DFT results

Compound; System; Functional; Remark; Free-surface segregation energy from an interstitial site in bulk MoSi2 (negative if bound) (solute on the graphene fracture surface) [eV]
interstitial O at the coincidence interface of tetragonal MoSi2(110) with two sheets of graphene; one solute atom per 0.71 nm², matched at 4:13 surface cells, rotated by 13.9°, graphene strained by 2.1% and 1.8%; r2SCAN+rVV10; "not checked against measurements; an idealized interface, with no sites tried inside the graphene"; -0.20